First-principles data

PBE run on InGaO3 (R32, no. 155) finished: computed E_g = 1.4 eV; vs measured: InGaO3 (β-Ga2O3 type, C2/m): band gap = 3.3 eV (approximate)